Simulation summary

Formula  Space group  Functional  Result  experiment
Fe3PdN  Pm-3m  PBE  density 8.341 g/cm³; mean nearest-neighbour (NN) spacing 2.088 Å; a 3.856 Å; mean distance between the iron site and the 2 closest atoms 1.928 Å  a = 3.866 Å (perovskite-like, M on 1a corner site)
SnGeInSb3Te8  Pm  r²SCAN  density 6.311 g/cm³; mean nearest-neighbour (NN) spacing 2.937 Å; a 7.347 Å; lattice parameter b 4.233 Å; c-axis length 14.53 Å; interaxial angle β in the conventional cell 99.74 deg  -
fcc Li  -  PBEsol  density 0.573 g/cm³; mean nearest-neighbour (NN) spacing 3.052 Å; a 4.316 Å; d_min(Li–any atom) 3.052 Å  density = 0.5445 g/cm³ (ccp, 78 K), a = 4.4 Å (fcc)
KNaGa2O4  P-1  PBEsol  density 4.849 g/cm³; mean nearest-neighbour (NN) spacing 2.126 Å; a 6.069 Å; lattice parameter b 7.337 Å; c-axis length 7.350 Å  -